* bare α-Al2O3(0001), F atom (bonded to Al of the surface; 2.3 Å above the adsorbate-free surface's top heavy atom) of reacted WF6 (split into F4W (on Al and O) and 2 × F (on Al)), coverage 0.73 per nm²: HSE06 ΔSCF on r2SCAN+rVV10 geometries (remark: not checked against measurements; other products may be lower) F 1s BE shift (reference: F attached to W in WF6 vapor) -4.19 eV
* amorphous HfO2 surface with OH at an areal density of 6.7 nm⁻², F atom (bonded to C, and to Hf of the surface) of intact adsorbed hexafluoroacetylacetone (enol), areal coverage of 0.84 per square nanometer: r2SCAN ΔSCF on r2SCAN+rVV10 geometries (remark: not checked against measurements; one small patch, and a learned potential made the glass; at best metastable, as a reacted form is lower; a bond of the surface opens) F 1s CLS w.r.t. the C-bound F site of gas-phase H(hfac) (heavy-neighbour distance 1.32 Å) -1.19 eV, initial-state part of the F 1s shift (relative to F bonded to C in gaseous Hhfac, 1.32 Å from its heavy neighbour) 0.22 eV, final-state (screening) part of the F 1s shift (relative to F bonded to C in gaseous Hhfac, 1.32 Å from its heavy neighbour) -1.41 eV
* α-cristobalite SiO2(101) with 2.4 OSiMe3 and 2.4 OH per nm², F atom (bonded to Si of the surface) of reacted F2 (split into F (on Si) and CH3F (with CH3 from the slab, with no bond to the surface)), coverage 0.61 per nm²: HSE06 ΔSCF on r2SCAN+rVV10 geometries (remark: not checked against measurements; one of several forms of this termination; other products may be lower) ΔEB(F 1s) relative to F-bound F in F2 gas -5.55 eV
* amorphous Si3N4 surface with 4.3 NH2 and 4.3 NH groups per nm², F atom (in HF, which has no bond to the surface; bonded to H; accepting an H bond from N, donating an H bond to F) of reacted NF3 (split into N2 (with N from the slab, with no bond to the surface), 2 × F (on Si) and HF (with H from the slab, with no bond to the surface)), areal coverage of 0.86 per square nanometer: r2SCAN ΔSCF on r2SCAN+rVV10 geometries (remark: not checked against measurements; one small patch, and a learned potential made the glass; the surface is metastable, as it has a lower form; other products may be lower) F 1s BE shift (reference: F attached to N in NF3 vapor) -4.50 eV, F 1s BE shift, initial-state part (reference: F bonded to N in gas-phase NF3) -3.97 eV, electronic relaxation part of the fluorine 1s XPS shift, referenced to F attached to N in NF3 vapour -0.53 eV
* pristine p(2×2)-reconstructed Si(100) with buckled dimers, F atom (in F3S; bonded to S; F-S 1.61 Å) of reacted SF6 (split into F3S (on Si) and 3 × F (on Si)), areal coverage of 0.85 per square nanometer: r2SCAN ΔSCF on r2SCAN+rVV10 geometries (remark: not checked against measurements; other products may be lower; less sure, as electrons probably drifted into a level that the hole pulls down) F 1s BE shift (reference: F attached to S in SF6 vapor) -3.61 eV, electronic relaxation part of the fluorine 1s XPS shift, referenced to F attached to S in SF6 vapour -3.08 eV
* clean RuAl(110), F atom (bonded to Si, and to Al of the surface; one of 2 alike) of intact adsorbed SiF4, areal coverage of 1.00 per square nanometer: RPBE ΔSCF on r2SCAN+rVV10 geometries (remark: not checked against measurements; partly dissociated, with a bond stretched by over 18%; at best metastable, as a reacted form is lower) F 1s core-electron binding energy shift (ΔCEBE) relative to F bound to Si in an isolated SiF4 molecule once the adsorbate-free substrate's work function is added -5.02 eV
* O-precovered Ru(0001) (0.25 ML, hcp sites, 2×2), F atom (bonded to C; one of 3 alike) of intact adsorbed CF3COOH, areal coverage of 0.99 per square nanometer: r2SCAN ΔSCF on r2SCAN+rVV10 geometries (remark: not checked against measurements; a charge-transfer final state, so the main line may lie higher) F 1s core-electron binding energy shift (ΔCEBE) relative to F bound to C in an isolated CF3COOH molecule once the adsorbate-free substrate's work function is added -1.30 eV, F 1s BE shift due to final-state effects, referenced to F bound to C in CF3COOH vapor (WF of the adsorbate-free surface added to the BE) -1.56 eV
* bare Cu(111), F atom (bonded to C) of intact adsorbed CF, coverage 1.14 per nm²: r2SCAN ΔSCF on r2SCAN+rVV10 geometries (remark: not checked against measurements) F 1s core-electron binding energy shift (ΔCEBE) relative to F bound to H in an isolated HF molecule once the adsorbate-free substrate's work function is added -3.57 eV, initial-state component of the F 1s binding energy shift with respect to F bound to H in gaseous HF, vacuum-referenced by adding the adsorbate-free surface's work function 1.78 eV, F 1s BE shift due to final-state effects, referenced to F bound to H in HF vapor (WF of the adsorbate-free surface added to the BE) -5.35 eV
* clean AlN(10-10), F atom (bonded to W; F-W 1.82 Å; one of 2 alike) of intact adsorbed WF6, areal coverage of 1.08 per square nanometer: r2SCAN ΔSCF on r2SCAN+rVV10 geometries (remark: not checked against measurements; partly dissociated, with a bond stretched by over 18%; at best metastable, as a reacted form is lower; less sure, as electrons probably drifted into a level that the hole pulls down) F 1s BE shift (reference: F attached to W in WF6 vapor) -2.36 eV, electronic relaxation part of the fluorine 1s XPS shift, referenced to F attached to W in WF6 vapour -1.80 eV
* bare a-InGaZnO4, F atom (bonded to Ga of the surface; F-surface Ga 1.74 Å) of reacted XeF2 (split into Xe (on Zn) and 2 × F (on Ga)), areal coverage of 0.86 per square nanometer: HSE06 ΔSCF on r2SCAN+rVV10 geometries (remark: not checked against measurements; one small patch, and a learned potential made the glass; other products may be lower) F 1s BE shift (reference: F attached to Xe in XeF2 vapor) -1.00 eV
* bare (010) surface of NiSi (space group Pnma, b < a and b < c), F atom (in BF2; bonded to B; one of 2 alike) of reacted BF3 (split into BF2 (on Si) and F (on Si)), areal coverage of 0.89 per square nanometer: PBEsol ΔSCF on r2SCAN+rVV10 geometries (remark: not checked against measurements; the thin slab distorts; the surface is metastable, as it has a lower form; other products may be lower) F 1s core-electron binding energy shift (ΔCEBE) relative to F bound to B in an isolated BF3 molecule once the adsorbate-free substrate's work function is added -3.70 eV
* TiN(111) with a mixed O/OH termination (O:OH = 2:1) filling all sites of the next N layer, F atom (in C4HF5, which has no bond to the surface; bonded to C; F-C 1.34 Å) of reacted hexafluorobutadiene (split into C4HF5 (with H from the slab, with no bond to the surface) and HF (with H from the slab, with no bond to the surface)), areal coverage of 1.08 per square nanometer: r2SCAN ΔSCF on r2SCAN+rVV10 geometries (remark: not checked against measurements; an idealized termination; other products may be lower; a charge-transfer final state, so the main line may lie higher) F 1s core-electron binding energy (CEBE) shift vs. isolated C4F6 (F attached to C, 1.35 Å from the adjacent heavy atom), with the work function of the surface without adsorbate added -2.88 eV, final-state (screening) part of the F 1s shift (relative to F bonded to C in gaseous C4F6, 1.35 Å from its heavy neighbour, after adding the adsorbate-free surface's work function) -0.80 eV
* clean C54-TiSi2(001), F atom (bonded to Si; one of 2 alike) of intact adsorbed SiF4, areal coverage of 0.64 per square nanometer: RPBE ΔSCF on r2SCAN+rVV10 geometries (remark: not checked against measurements; the thin slab distorts; the surface is metastable, as it has a lower form; a bond of the surface opens) F 1s core-electron binding energy shift (ΔCEBE) relative to F bound to Si in an isolated SiF4 molecule once the adsorbate-free substrate's work function is added -4.33 eV
* pristine iridium (111) substrate, F atom (bonded to C; one of 6 alike) of intact adsorbed hexafluoroacetylacetone (enol), areal coverage of 0.98 per square nanometer: RPBE ΔSCF on r2SCAN+rVV10 geometries (remark: not checked against measurements) core-level F 1s binding-energy shift (relative to F bonded to C in gaseous Hhfac, 1.35 Å from its heavy neighbour, after adding the adsorbate-free surface's work function) -1.96 eV
* Mo(110) slab with a p(2×1) array of O adatoms in threefold-coordinated hollows (½ monolayer), F atom (bonded to Hf, and to Mo of the surface; one of 2 alike) of intact adsorbed HfF4, areal coverage of 0.89 per square nanometer: r2SCAN ΔSCF on r2SCAN+rVV10 geometries (remark: not checked against measurements) F 1s core-electron binding energy shift (ΔCEBE) relative to F bound to Hf in an isolated HfF4 molecule once the adsorbate-free substrate's work function is added -2.91 eV, initial-state component of the F 1s binding energy shift with respect to F bound to Hf in gaseous HfF4, vacuum-referenced by adding the adsorbate-free surface's work function -0.14 eV, F 1s BE shift due to final-state effects, referenced to F bound to Hf in HfF4 vapor (WF of the adsorbate-free surface added to the BE) -2.77 eV